Computed values

InGaS$_{3}$ (space group R3c) (+0.8% isotropic strain within the (0001) plane) was studied in PBE, where its strain normal to the (0001) plane equals -0.570 %.

CaLaScO$_{4}$ (space group I4mm) was studied in SevenNet-l3i5+D3(BJ) (machine-learned potential) (remark: without LO-TO splitting), where its highest zone-center phonon equals 699 cm⁻¹.

CsW$_{2}$Se$_{6}$ (space group Fd-3m) was studied in SevenNet-0 (machine-learned potential), where its formation energy equals -0.28 eV per atom.

InGaNAs (space group R3m) (+1% uniaxial strain along [0001]) was studied in SevenNet-l3i5 (machine-learned potential), where its energy relative to the unstrained cell equals 0.711 meV/atom and its uniaxial stress, positive in tension equals 1.143 GPa.

Within MACE-MPA-0 (machine-learned potential), ScInSi$_{2}$O$_{7}$ (space group C2) is found to have a formation energy of -2.86 eV per atom.

Within r2SCAN, In$_{6}$Te (space group R-3m) is found to have a density of 5.355 g/cm³, a mean distance to the nearest neighbour of 2.792 Å, a lattice constant a of 9.220 Å, a lattice constant c of 20.64 Å and a mean distance from the Te site to its 3 nearest neighbours of 2.804 Å.

Within LDA, ordered In$_{0.125}$Ga$_{0.625}$Al$_{0.25}$Se (space group P3m1) (remark: doubtful: it includes the strain energy of another functional's geometry) is found to have a formation energy of -0.56 eV per atom.

Within PBEsol, PTaO$_{4}$ (space group Cmmm) is found to have a lowest optical phonon at the zone centre (negative if imaginary) of 120.9 cm⁻¹.

Na2TaNbO6 (space group Pmm2) was studied in PBEsol (remark: doubtful), where its electron effective mass equals 0.41 electron masses.

Within MACE-MPA-0 (machine-learned potential), BaAu$_{2}$Se$_{4}$ (space group I4$_{1}$/a) (remark: doubtful: it relaxed to a cell whose proportions differ from the given one's by over 8%) is found to have an elastic constant C44 of 7.69 GPa, a Poisson's ratio (Hill average) of 0.408, a longitudinal speed of sound in a polycrystal of 2.615 km/s, a transverse speed of sound in a polycrystal of 1.031 km/s and an elastic Debye temperature of 112.6 K.

Within PBE, a sheet of NbSnSe4 is found to have a work function of 5.28 eV.

Within PBE, Nd2ZnO4 (space group I4/mmm) is found to have a density of 7.375 g/cm³, a mean distance to the nearest neighbour of 2.095 Å, a lattice constant a of 3.886 Å, a lattice constant c of 12.46 Å and a mean distance from the Zn site to its 4 nearest neighbours of 1.943 Å.